Simulation summary

| formula | case | theory | remark | result |
|---|---|---|---|---|
| bare Ir(111) | In atom (bonded to 3 Cl, and to Ir of the surface) of intact adsorbed InCl3, coverage 0.98 per nm² | PBEsol ΔSCF on r2SCAN+rVV10 geometries | its lab check passed, but had no case like this; its calibration, in a metal, may not carry over; at best metastable, as a reacted form is lower | In 3d5/2 binding energy (referenced to the Fermi level, calibrated to one measured line) 444.01 eV |
| clean In₀.₅Ga₀.₅As(110) | surface In atom (bonded to 3 As, and to I of the adsorbate; 0.3 Å below the adsorbate-free surface's top heavy atom) beside reacted SiH2I2 (split into H2ISi (on As) and I (on In)), adsorption density 0.69 nm⁻² | r2SCAN ΔSCF on r2SCAN+rVV10 geometries | its lab check passed, but had no case like this; the alloy is an ordered stand-in; its calibration, in a metal, may not carry over; other products may be lower | In 3d5/2 BE (vs. E_vac of the adsorbate-free surface, one-point calibration to experiment) 449.22 eV |
| bare bixbyite In2O3(111) | surface In atom (bonded to 5 O, and to O of the adsorbate; 0.9 Å below the adsorbate-free surface's top heavy atom) beside intact adsorbed iPrOH, coverage 0.56 per nm² | HSE06 ΔSCF on r2SCAN+rVV10 geometries | its calibration, in a metal, may not carry over | In 3d5/2 BE (vs. E_vac of the adsorbate-free surface, one-point calibration to experiment) 449.32 eV |
| amorphous HfO₂ surface with F at an areal density of 6.7 atoms/nm² | In atom (bonded to 3 C, and to O of the surface) of intact adsorbed InMe3, adsorption density 0.84 nm⁻² | PBEsol ΔSCF on r2SCAN+rVV10 geometries | its lab check passed, but had no case like this; one small patch, and a learned potential made the glass; the surface is metastable, as it has a lower form; its calibration, in a metal, may not carry over | In 3d5/2 BE (vs. E_vac of the adsorbate-free surface, one-point calibration to experiment) 449.91 eV |